Calculated properties

crystal  case  theory  Wiberg bond order from Ta to the ligand's carbonyl O  lowest Wiberg bond order from Ta to hydroxide  highest Wiberg bond order from Ta to hydroxide
uncharged aqueous species [Ta(C5HF6O2)(OH)4]  distorted octahedral, singlet, ligand bound by 2 carbonyl O; ligand, in any protonation state: hexafluoroacetylacetonate  ωB97M-V/SMD//B3LYP-D4 with no outer waters  0.35  0.92  0.94